Calculated properties

Calculations on N,N'-diisopropylformamidine adsorbed on hydroxylated α-Al2O3(0001), with 15.3 bridging OH per nm² (coverage 0.73 per nm², intact) with rev-vdW-DF2//r2SCAN+rVV10 (remark: not checked against measurements) yield an electronic adsorption energy ΔE_ads, exothermic negative of -0.96 eV.
With r2SCAN+rVV10, we obtain for Ir adatom (single) on Ir(111), top layer Ir_3Al in composition (remark: this method missed its lab check on metal adatoms; the added element's arrangement is assumed) an E_b of the adatom relative to the free atom (negative = bound) of -5.734 eV.
With CCSD(T)//PBE0-D3(BJ), we obtain for the gas-phase reaction Ru(CO)4(NMe3) → Ru(CO)3(NMe3) + CO a bond-breaking enthalpy at 298 K of 105.0 kJ mol⁻¹.
With rev-vdW-DF2, we obtain for the reaction iPr-dad* → 2 CH3CH(CH3)NCH* on Al/Ni-terminated NiAl(110) (iPr-dad: 1,4-diisopropyl-1,4-diazabutadiene) a C–C distance at the transition state (breaking bond) of 1.93 Å, an abs(ν_imag) at the TS, rigid slab of 444 cm-1, a total net Bader charge of the adsorbed species in the TS geometry of -1.67 e and a zero-point energy correction to the forward activation energy of -0.08 eV.
With r2SCAN ΔSCF on HSE06 geometries, we obtain for an N atom (bonded to 2 Si at 1.64 to 1.65 Å with an angle of 137°; 3.0 Å from the defect's centre; 3.7 Å into the amorphous Si3N4 from the interface at the N face (000-1) of Al0.25Ga0.75N) at an N vacancy (charge -1; 1.8 Å into the amorphous Si3N4 from the interface at the N face (000-1) of Al0.25Ga0.75N) in a stack of Si3N4 on the polar faces of Al0.25Ga0.75N (remark: atoms' shifts narrowly missed their lab check; one small model of the interface; includes this model's interface dipole) a N 1s XPS peak shift towards higher binding energy from the mean peak position inside defect-free Al₀.₂₅Ga₀.₇₅N of -2.16 eV.
With harmonic transition-state theory on rev-vdW-DF2, we obtain for the reaction Rh(CH2CHCH)* → Rh* + CH2CHCH* on Rh(211) (remark: this method missed its lab check on barriers; the saddle has no imaginary mode on a rigid slab) a log10(k_f/s⁻¹) at 200 °C of 8.4, a log10(k_f/s⁻¹) at 300 °C of 9.1, a log10(k_f/s⁻¹) at 400 °C of 9.6 and a log10 of the reverse rate constant in s⁻¹ at 300 °C, per site at unit coverages of 10.7.
With r2SCAN on HSE06 geometries, we obtain for a vacancy–F defect pair (v(Zn)–F(O)) in zinc oxide ZnO (defect charge 0, electron spin 1/2, point symmetry ~C1) a net spin magnetization summed over all F sites of 0.00 electrons, a net spin magnetization summed over all O sites of 0.91 electrons and a net spin magnetization summed over all Zn sites of 0.09 electrons.
Calculations on Si:C (Fd-3m, [C] = 9.2×10²⁰ cm⁻³, 1.85% of Si sites) (regularly spaced neutral dopants, constrained to the pristine r2SCAN cell, no SO coupling) with TASK on r2SCAN geometries (remark: not checked against measurements) yield a ΔE_C on doping, lowest sublevel of the split edge of -0.017 eV, a spectral weight (split conduction band edge, lowest level) of 86 %, an energy shift on doping of the second-lowest component of the split conduction band minimum of 0.209 eV and a spectral weight of the second-lowest CBM-derived level of 10 %.